ordered Sn₁.₅Ge₀.₅SiN₄ (#6), +1.5% biaxial strain in (100), no Poisson relaxation by PBE0@PBE => theoretical direct gap E_g,dir 3.122 eV